r²SCAN+rVV10 gives a freestanding corundum-type Ga2O3 (α phase, R-3c) nanosheet with (0001) faces and a thickness of 6 cation layers (Miller indices referred to a 5.0 × 5.0 × 13.4 Å cell, clean surface) (remark: not checked against measurements) a specific surface energy (mean of both faces) of 1.50 J/m^2, an energy relative to the bulk β (C2/m) phase of 335.7 meV per cation, an energy of the crystal that it was cut from relative to the bulk β (C2/m) phase of -1.3 meV per cation and an absolute electrostatic potential energy difference between the vacuum regions on either side of the slab of 0.01 eV.
r²SCAN with semicore states gives an O atom (bonded to 1 In, 1 Ga and 1 Zn at 1.94 to 2.06 Å) in amorphous InGaZnO_x (In/Ga/Zn molar ratio 2/1/1) (non-defective cell, melt-quench realization 1) (remark: such values missed their lab check; a learned potential made the glass) a C_Q (e²qQ/h) of ¹⁷O of 4.59 MHz.